HSE06 run on Fe10Si [C2/m], (100) surface, 14.9 Å film finished: theoretical band gap = 0.00 eV
LDA run on CaPbSn2O6 [Amm2], neutral Pb-on-Sn antisite, 30-atom cell, from the pure elements (remark: doubtful: it includes the strain energy of another functional's geometry) finished: formation energy = 2.44 eV
HSE06 run on Sr6GeN2 [C2/m], (110) surface, 9.5 Å film finished: work function = 2.43 eV
SevenNet-0 (machine-learned potential) run on Mg₂MnCoNi₄N₂ [I4/mmm, no. 139] (remark: not the ground state) finished: transverse speed of sound in a polycrystal = 1.982 km/s, elastic Debye temperature = 297.7 K
HSE06 run on Mg₂ZnBN₃ [P6₃/mmc, no. 194], As dopant on a N site (As_N) (5-fold site), 4.17% As doping finished: theoretical widest gap near the Fermi level = 1.178 eV, theoretical gap between filled and empty levels = 1.178 eV
HSE06 run on Cu₂GaAlSe₄ [I4̄2m, no. 121], Sn dopant on an Al site (Sn_Al), on 1 of 5 sublattice sites (remark: doubtful) finished: theoretical widest gap near the Fermi level = 0.396 eV; vs measured: undoped CuAl0.5Ga0.5Se2 (alloy): band gap = 2.21 eV (single crystal, 10 K, from A exciton series, wavelength-modulated reflectivity)
AM05 run on Ti₄ZnN₂ [Cmcm, no. 63], neutral Ti-on-Zn antisite (Ti_Zn), periodic cell with 42 atoms finished: density of states within about 0.4 eV of the Fermi level = 0.532 states/eV per atom
PBEsol run on BaNi₂Ge [R3̄m, no. 166], (112̄0) facet, 4.1-Å-thick slab (remark: doubtful) finished: work function = 3.08 eV
PET-MAD-S 1.6 (machine-learned potential) run on CsRbAuP [Ama2, no. 40] finished: volume = 33.3 Å³/atom
vdW-DF2 run on Ti₇Fe₄Co₂ [C2/m, no. 12] (remark: doubtful: it includes the strain energy of another functional's geometry) finished: formation energy = -0.22 eV/atom
PBEsol run on PdPt2Ge4 [P2/m] finished: volume = 17.4 Å³/atom
EAM (force field) run on Ag₈Al [I4/mmm, no. 139] finished: shear modulus (Hill average) = 29.81 GPa, Young's modulus (Hill average) = 81.35 GPa, elastic constant C11 = 151.3 GPa, elastic constant C12 = 60.06 GPa, elastic constant C13 = 88.77 GPa, elastic constant C33 = 121.6 GPa